Calculated properties

Crystal	Space group	System	Functional	Remark	Result
LaY	P-6m2	(11-20) surface, 7.1 Å film	PBE	-	work function 2.88 eV
Na3VO4	I-42m	neutral O vacancy, 32-atom cell, from the pure elements	r2SCAN	doubtful: it includes the strain energy of another functional's geometry	defect formation energy 5.30 eV